At the DFT-PBEsol level, one layer of pseudomorphic Pd on Ru(0001) (remark: the added element's arrangement is assumed) shows a work function of 5.2 eV.